Calculated properties

At the r²SCAN level, one impact of a neutral 15 eV He atom on bare (100) face of W (incident along the normal, on a line that passes 1.16 Å from W at the top and 1.63 Å from W at the top, slab at 0 K) (remark: not checked against measurements; one trajectory, not a mean; too near zero to tell its sign) shows a reaction energy for initial slab + free projectile → relaxed slab + outgoing species at rest of 0.00 eV.
At the r2SCAN with semicore states level, an O atom (bonded to 1 In and 2 Zn at 1.91 to 2.07 Å) in amorphous phase of InGaZnO4 (270 K/ps quench) (pristine structure from quench run 4) (remark: such values missed their lab check; a learned potential made the glass) shows a ¹⁷O quadrupolar coupling constant C_Q of 4.59 MHz.
According to rev-vdW-DF2//r2SCAN+rVV10, the reaction PH3 → PH2* + H* (opening one of the surface's Si-Si bonds) on dimerized Si(100)-(2×1) surface saturated with one H atom per dimer atom (cell footprint 1.18 nm²) (remark: not checked against measurements) has a reaction energy with the products still adsorbed, referenced to the separated reactants of -0.30 eV.
According to ωB97M-V//r2SCAN+rVV10, EtOH adsorbed on amorphous HfO2 with 6.7 F per nm² (undissociated, 0.84 molecules/nm²) (remark: not checked against measurements; one small patch, and a learned potential made the glass; the surface is metastable, as it has a lower form; a bond of the surface opens) has an adsorption energy E_ads (negative = exothermic) of -1.56 eV.